Calculated properties

DD-RSH-CAM run on zircon (ZrSiO4), Hf_Si (remark: this charge state isn't settled) finished: nearest-neighbour distance dNN of Hf (neighbour: O), charge +3 = 1.91 Å, displacement of Hf from the lattice site in charge state +3 = 1.47 Å, nearest-neighbour distance dNN of Hf (neighbour: O), charge 0 = 1.89 Å, displacement of Hf from the lattice site in charge state 0 = 0.00 Å